DFT results

When an isolated Mo adatom on Ru(0001) with 25% Ti in the top layer is calculated with r²SCAN+rVV10 (remark: the added element's arrangement is assumed), the distance to the nearest Ru atom (at the easiest hop's saddle) is 2.19 Å, the height above the clean surface's outermost atom (at the easiest hop's saddle) is 1.66 Å, the Bader charge (at the easiest hop's saddle) is 0.19 e and the magnitude of its Hirshfeld spin moment (at the easiest hop's saddle) is 0.00 μB.